First-principles data

DFT-PBEsol gives tetragonal AlIn2Ni12Te2 (#107) a formation energy of -0.2 eV/atom.